First-principles data

Q: What does DFT-r2SCAN give for wolframite-type ScNbO4 (P2/c) (+2% uniaxial strain along [001], other dimensions held)?
A: The static dielectric constant κ is 27.9.

Task: estimate the DFT-r2SCAN result for CaBiAsO6 (P312).
Answer: static dielectric constant κ 11.3

Q: What does DFT-r2SCAN give for TlTaF6 (R-3)?
A: The static dielectric constant κ is 5.7.

Task: estimate the DFT-r2SCAN result for MgCd2Zn2O5 (Imm2) (remark: doubtful).
Answer: static dielectric constant κ 9.6

Q: What does DFT-PBEsol give for NaCaLaF6 (P3) (-2% biaxial strain in the (0001) plane)?
A: The static dielectric constant κ is 9.8.

Task: estimate the DFT-r2SCAN result for CsRbLi2Sn2S4 (Cm).
Answer: static dielectric constant κ 10.6

Q: What does PBEsol+D4 give for AgBiF4 (P4/mmm)?
A: The static dielectric constant κ is 27.9.

Task: estimate the DFT-PBEsol result for ZnInPS (R3m) (on the lattice of ZnGaPS) (remark: doubtful).
Answer: static dielectric constant κ 10.5